| Compound | Case | Method | Remark | Result |
|---|---|---|---|---|
| asymmetric 90° grain boundary (1 0 0)/(0 1 0) in δ-Ni2Si | - | DFT (r2SCAN) | not checked against measurements | grain boundary formation energy 0.98 J/m2 |
| Σ83 (735)[11-2] symmetric tilt grain boundary in bcc Mo | - | DFT (PBEsol) | the same calculation in r2SCAN missed its lab check | σ_GB (grain boundary energy) 2.050 J/m2 |
| Σ57 (227)[1-10] symmetric tilt grain boundary in CsCl-type IrAl | - | DFT (PBEsol) | not checked against measurements | σ_GB (grain boundary energy) 1.464 J/m2 |
| Σ = 5 (740)/(810) asymmetrical tilt boundary about [001] in face-centred cubic Rh | - | DFT (PBEsol) | the same calculation in r2SCAN missed its lab check | σ_GB (grain boundary energy) 1.732 J/m2 |
| Σ75 (7-51)[11-2] symmetric tilt grain boundary in rock-salt TaC | - | RPBE | not checked against measurements; a lower structure may exist; may depend on the cell's size | σ_GB (grain boundary energy) 2.149 J/m2 |
| the Σ99 (7 7 10)[1-10] symmetric tilt grain boundary in bcc Ta | - | DFT (PBEsol) | the same calculation in r2SCAN missed its lab check; may depend on the cell's size | σ_GB (grain boundary energy) 1.317 J/m2 |
| the Σ33 (441)[1-10] symmetric tilt grain boundary in CsCl-type RuAl | - | DFT (PBEsol) | not checked against measurements | σ_GB (grain boundary energy) 1.691 J/m2 |
| asymmetric 43.2° grain boundary (5 -8 4)/(-10 -2 1) (Σ35) in L12 Al3Li | - | DFT (PBEsol) | not checked against measurements | grain boundary formation energy 0.63 J/m2 |
| (411) twin boundary in rutile TiO2 | - | hybrid DFT (HSE06) | not checked against measurements; may depend on the cell's size; a lower structure may exist; the boundary is a wide layer | σ_GB (grain boundary energy) 1.047 J/m2 |
| Σ5 (430)/(100)[001] asymmetric tilt grain boundary in rock-salt TiN | - | DFT (PBEsol) | not checked against measurements | σ_GB (grain boundary energy) 2.186 J/m2 |
| (120) twinning boundary of C54 TiSi₂ | with a the shortest axis and c the longest | DFT (r2SCAN) | not checked against measurements; a lower structure may exist | grain boundary formation energy 1.211 J/m2; areal excess volume 0.19 angstrom |
| (30-31)[1-210] STGB in hcp Re | - | DFT (r2SCAN) | this method missed its lab check; may depend on the cell's size | grain boundary formation energy 1.528 J/m2; areal excess volume 0.17 angstrom |
| Σ5 (430)/(100)[001] asymmetric tilt grain boundary in fcc Ag | - | DFT (r2SCAN) | this method missed its lab check | grain boundary formation energy 0.549 J/m2; areal excess volume 0.38 angstrom |
| Σ41 (443)[1-10] symmetric tilt grain boundary in fcc Al | - | RPBE | the same calculation in r2SCAN missed its lab check | σ_GB (grain boundary energy) 0.375 J/m2 |
| Σ5 (210)[001] symmetric tilt grain boundary in θ-CuAl2 | - | DFT (r2SCAN) | not checked against measurements; may include another fault beside the boundary | grain boundary formation energy 0.379 J/m2; areal excess volume 0.02 angstrom |
| [1-210] symmetric tilt grain boundary with (10-15) boundary plane in hcp Zr | - | RPBE | the same calculation in r2SCAN missed its lab check; may depend on the cell's size | σ_GB (grain boundary energy) 0.677 J/m2 |
| (13 -9 -4 1)/(-12 5 7 9) asymmetric grain boundary (72°) in hcp Ru | - | DFT (r2SCAN) | not checked against measurements | grain boundary formation energy 2.11 J/m2 |
| the (21-31) twin boundary in AlB2-type TiB2 | - | RPBE | not checked against measurements | σ_GB (grain boundary energy) 2.726 J/m2 |
| the Σ9 (111)/(-1-15)[1-10] asymmetric tilt grain boundary in fcc Cu | - | DFT (PBEsol) | the same calculation in r2SCAN missed its lab check; a lower structure may exist; may depend on the cell's size | σ_GB (grain boundary energy) 0.754 J/m2 |
| Σ35 (513)[11-2] symmetric tilt grain boundary in fluorite CoSi2 | - | DFT (r2SCAN) | not checked against measurements | grain boundary formation energy 1.221 J/m2; areal excess volume 0.31 angstrom |
| Σ27 (115)[1-10] symmetric tilt grain boundary in L12 Al3Sc | - | DFT (PBEsol) | not checked against measurements | σ_GB (grain boundary energy) 0.914 J/m2 |
| (431)[-111] Σ13 symmetric tilt GB in CsCl-structured NiAl | - | DFT (PBEsol) | not checked against measurements | σ_GB (grain boundary energy) 1.133 J/m2 |
| Σ17 (410) boundary between NaCl-type ZrN grains tilted symmetrically about [001] | - | DFT (r2SCAN) | not checked against measurements | σ_GB (grain boundary energy) 2.246 J/m2; volume expansion per unit grain boundary area 1.19 angstrom |
| Σ67 (776)[1-10] symmetric tilt grain boundary in bcc W | - | DFT (PBEsol) | the same calculation in r2SCAN missed its lab check | σ_GB (grain boundary energy) 2.596 J/m2 |
| (50-52) twin grain boundary in WC-structured MoP | - | DFT (r2SCAN) | not checked against measurements; a lower structure may exist; may depend on the cell's size | grain boundary formation energy 1.707 J/m2; areal excess volume 0.17 angstrom |
| (120) twin boundary of MnP-structured NiSi | - | DFT (PBEsol) | not checked against measurements | σ_GB (grain boundary energy) 1.156 J/m2 |
| Σ9 (221)/[1-10] symmetrical tilt grain boundary of fcc iridium | - | DFT (r2SCAN) | this method missed its lab check | grain boundary formation energy 1.286 J/m2; areal excess volume 0.30 angstrom |
| the Σ5 (310)[001] symmetric tilt grain boundary in CsCl-type RhAl | - | RPBE | not checked against measurements | σ_GB (grain boundary energy) 1.284 J/m2 |
| (130) twin boundary in the monoclinic phase of HfO₂ | - | hybrid DFT (HSE06) | not checked against measurements; a lower structure may exist | σ_GB (grain boundary energy) 1.383 J/m2 |
| (10-11) twin–matrix interface in WC-type WC | - | DFT (PBEsol) | not checked against measurements | σ_GB (grain boundary energy) 2.173 J/m2 |
| Σ11 (113) twin boundary in B20 CoSi | - | DFT (r2SCAN) | not checked against measurements | grain boundary formation energy 1.217 J/m2; areal excess volume 0.24 angstrom |
| symmetric [010] tilt grain boundary on the (101) plane in beta-tin | - | DFT (r2SCAN) | this method missed its lab check; r2SCAN puts another bulk phase lower; sensitive to the k-points | σ_GB (grain boundary energy) 0.082 J/m2; volume expansion per unit grain boundary area 0.13 angstrom |